{"compound": "Ta-Nb-W-Mo compound TaNbW2Mo2", "space_group": "Amm2, orthorhombic", "system": "(010) facet, 4.5 Å film", "method": "GGA-PBEsol", "work function [eV]": 4.63}
{"compound": "TiSeTe", "space_group": "P3m1, trigonal", "system": "freestanding sheet, 3 layers", "method": "PBE+D3(BJ)", "remark": "doubtful", "work function [eV]": 4.76}
{"compound": "Ru2PtNi", "space_group": "P3m1", "system": "(11-20) surface, 4.0 Å film", "method": "LDA", "remark": "doubtful", "work function [eV]": 4.77}
{"compound": "vacancy-ordered double perovskite Rb2WCl6", "space_group": "Fm-3m", "system": "(111) surface, 5.7 Å film", "method": "GGA-PBE", "work function [eV]": 3.94}
{"compound": "PdNb2O3S3", "space_group": "Cm, monoclinic", "system": "freestanding sheet, 2 layers", "method": "r²SCAN", "remark": "doubtful", "work function [eV]": 5.50}
{"compound": "Pt2Rh", "space_group": "P-3m1", "system": "(0001) surface, 6.8 Å film", "method": "WC", "work function [eV]": 5.65}
{"compound": "Co", "space_group": "Fm-3m", "system": "(001) surface, 19.1 Å film", "method": "LDA", "work function [eV]": 5.06, "expt.": "Co (fcc, Fm-3m): work function = 5 eV"}
{"compound": "hexagonal tungsten mononitride(11-20) surface", "space_group": "P-6m2, hexagonal", "system": "8.5 Å film", "method": "GGA-PBEsol", "work function [eV]": 4.56, "expt.": "WN (phase not stated): work function = 5 eV (capacitor top electrode material)"}
{"compound": "tungsten molybdenum carbide WMo2C3", "space_group": "P-6m2, hexagonal", "system": "(11-20) facet, 4.3 Å film", "method": "r²SCAN+SOC", "work function [eV]": 4.35}
{"compound": "lithium silver germanide LiAg2Ge", "space_group": "Fm-3m, cubic", "system": "(110) facet, 11.4 Å film", "method": "rSCAN", "work function [eV]": 4.36}
{"compound": "hafnium platinum silicide HfPtSi", "space_group": "Pnma, orthorhombic", "system": "(001) facet, 11.2 Å film", "method": "GGA-PBEsol", "work function [eV]": 4.17}
{"compound": "tungsten titanium carbide WTiC2", "space_group": "R-3m, rhombohedral", "system": "(10-10) facet, 4.4 Å film", "method": "LDA", "work function [eV]": 4.76}
{"compound": "ordered RhGe0.5Si0.5(100) surface", "space_group": "Pmn2_1, orthorhombic", "system": "6.4 Å film", "method": "GGA-PBE", "work function [eV]": 4.60}
{"compound": "NaMo3Se3", "space_group": "P63/m", "system": "(0001) surface, 6.7 Å film", "method": "GGA-PBE", "work function [eV]": 4.17}
{"compound": "Ag-Al compound AgAl", "space_group": "P2/m, monoclinic", "system": "(100) facet, 3.7 Å film", "method": "PBEsol+D3(BJ)", "work function [eV]": 4.04}
{"compound": "InBi", "system": "(100) film, about 10 Å thick", "method": "GGA-PBE", "work function [eV]": 3.96}
{"compound": "Au-Cu-Sn compound AuCuSn2", "space_group": "Pnnm, orthorhombic", "system": "(010) facet, 10.8 Å film", "method": "WC", "work function [eV]": 4.33}
{"compound": "marcasite-type iron diselenide(100) surface", "system": "11.8 Å film", "method": "SCAN", "work function [eV]": 4.58}
{"compound": "ordered Ta0.5Nb0.5N(11-20) surface", "space_group": "P-6m2, hexagonal", "system": "4.4 Å film", "method": "GGA-PBE", "work function [eV]": 4.01}
{"compound": "Rh-Pt compound RhPt", "space_group": "R-3m, rhombohedral", "system": "(10-10) facet, 6.3 Å film", "method": "GGA-PBEsol", "work function [eV]": 5.34}
{"compound": "ordered NiSe0.5S0.5(11-20) surface", "space_group": "P-6m2, hexagonal", "system": "5.4 Å film", "method": "LDA", "work function [eV]": 5.13}
{"compound": "BaCr2As2", "space_group": "I4/mmm", "system": "(101) surface, 7.6 Å film", "method": "GGA-PBEsol", "remark": "not the ground state", "work function [eV]": 4.09}
{"compound": "Ca-Mg compound CaMg2", "system": "thin film exposing the (10-10) face, about 11 Å thick, with Sr for the outermost Ca", "method": "GGA-PBEsol", "work function [eV]": 2.90}
{"compound": "hafnium tantalum niobium carbide HfTa2Nb2C5", "space_group": "Imm2, orthorhombic", "system": "(010) facet, 9.0 Å film", "method": "r²SCAN", "work function [eV]": 3.42}